[DFT-HSE06] AuIn₄Sb (space group R3̄m, No. 166), (112̄0) face, 9.2 Å thick film (remark: doubtful): density of states within about 0.2 eV of the Fermi level = 0.278 states/eV per atom